Calculated properties

reaction Mo(Cp)* + O* → Mo* + cyclo[CH(O)CHCHCHCH]* on Mo(111); r2SCAN+rVV10//rev-vdW-DF2 (remark: the same calculation in rev-vdW-DF2 missed its lab check; a lower path, on which other bonds change too, may exist; only an estimate, as no saddle converged); transition-state energy relative to the separately adsorbed reactants 3.63 eV
dehydrated a-SiO₂ (strained, exposed Si sites, 1.4 free OH nm⁻²), C atom (bonded to H and 2 C) of intact adsorbed acetylacetone (enol), coverage 0.69 per nm²; PBEsol ΔSCF on r2SCAN+rVV10 geometries (remark: its lab check passed, but had no case like this; one small patch, and a learned potential made the glass; the surface is metastable, as it has a lower form; at best metastable, as a reacted form is lower); C 1s BE (vs. E_vac of the adsorbate-free surface, one-point calibration to experiment) 291.12 eV
a-In-Zn-O (cation ratio In:Zn = 1:2), O vacancy (charge +1; the missing O was bonded to 2 In and 1 Zn; nearest metals Zn at 1.7 Å, In at 1.8 Å, In at 2.3 Å, In at 3.3 Å and Zn at 3.6 Å); LAK on r2SCAN geometries (remark: not checked against measurements; a learned potential made the glass; this form is never the stable one in HSE06); standard deviation of the full EPR spectrum due to In, Ga and H hyperfine splittings 214.5 mT; standard deviation of the full EPR spectrum due to In, Ga and H hyperfine splittings excluding the largest-contributing nucleus 3.1 mT; participation ratio P of the spin distribution (~160-atom cell, whole cell = 1) 0.063
gas-phase dissociation AlMe2(NMe2) → AlMe(NMe2) + CH3; B2GP-PLYP-D3(BJ)//ωB97X-D3(BJ) (remark: not checked against measurements); 0 K bond dissociation energy 3.49 eV